First-principles data

The (11-20) surface of rhombohedral Ca4Ag2ZnGa (space group R-3m) (12.8 Å thick layer) was studied in DFT (PBEsol), where its surface energy σ equals 0.75 J/m².
The (001) surface of cubic V (space group Pm-3n) (6.5 Å thick layer) was studied in MS-PBEl, where its E_vac − EF equals 4.21 eV. As measured, V (bcc, Im-3m) has a work function of 4.3 eV (photoelectric emission).
triclinic Al3GaPAs2Sb (space group P1) was studied in HSE06 hybrid DFT, where its volume per atom equals 23.7 Å^3/atom.
Within rev-vdW-DF2, rhombohedral TiNbC (space group R3m) is found to have a density of electronic states g(E) within roughly 0.4 eV on either side of the Fermi level of 0.733 states/eV per atom.
The (11-20) surface of rhombohedral Sc2Ag2C (space group R-3m) (9.7 Å thick layer) was studied in DFT (PBEsol), where its E_vac − EF equals 3.12 eV.
Within DFT (PBEsol), trigonal PbBiSbO6 (space group P312) (remark: doubtful) is found to have a relative permittivity εr (electronic contribution, averaged over directions) of 5.592 and a static refractive index n(0) averaged over directions of 2.365.
Within r2SCAN meta-GGA, Ba substituting for Rb in Rb2NaCrF6 (space group Fm-3m) (1 in 6) is found to have a net spin magnetization integrated over the cell of 10 μB and a maximum spin magnetic moment on a single atom of 2.939 μB.
Within DFT (PBEsol), a neutral La antisite on the Zn site (LaZn) in rhombohedral La4Zn2In (space group R-3m) (28-atom host supercell) is found to have a density of electronic states g(E) within roughly 0.4 eV on either side of the Fermi level of 1.052 states/eV per atom.